{"compound": "amorphous oxide of In and Zn in the atomic ratio 1:1", "system": "O atom (neighbours Zn at 1.93 Å (which has 3 O), In at 2.19 Å (6 O), In at 2.20 Å (6 O), In at 2.32 Å (5 O); 2.56 Å from the defect) at an O vacancy (charge +2; the missing O was bonded to 2 In and 2 Zn; nearest metals Zn at 2.4 Å, In at 2.5 Å, Zn at 2.7 Å, In at 2.8 Å and Zn at 2.9 Å)", "method": "HSE06 on r2SCAN geometries", "remark": "such values missed their lab check; a learned potential made the glass", "C_Q(¹⁷O) [MHz]": 2.43, "EFG tensor asymmetry": 0.46}
{"compound": "H diffusion along the (10-12)[1-210] symmetric tilt grain boundary in hcp Ru", "method": "PBEsol", "remark": "the same calculation in r2SCAN missed its lab check", "H interstitial migration barrier along [12̄10] [eV]": 0.33, "H interstitial migration barrier along [101̄1̄] [eV]": 0.84}
{"compound": "substitutional magnesium (Mg_Hf) near the interface in an amorphous HfO₂-on-InGaZn₄O₇ stack, both layers amorphous", "system": "at a depth of 0.7 Å in amorphous HfO₂ from interface 1, 5-fold coordinated by O", "method": "HISS", "remark": "one site in one model; a metastable level in HSE06; not converged with the cell's size; the same calculation in HSE06 missed its lab check", "ε(-1/-2) − E_VBM, a-InGaZn₄O₇ [eV]": 1.92}
{"compound": "surface reaction NH₃* + O* ⟶ NH₂* + OH* on the Pt(111) slab", "method": "harmonic transition-state theory on r2SCAN+rVV10//rev-vdW-DF2", "remark": "the same calculation in rev-vdW-DF2 missed its lab check on barriers; the saddle is mainly another motion than the bond's breaking", "log10 of the site-normalized forward rate constant in s⁻¹ at unit coverages, 200 °C": -5.9, "log10 of the site-normalized forward rate constant in s⁻¹ at unit coverages, 300 °C": -2.5, "log10 of the site-normalized forward rate constant in s⁻¹ at unit coverages, 400 °C": -0.1, "log10 of the reverse rate constant in s⁻¹ at 300 °C, per site at unit coverages": 3.5}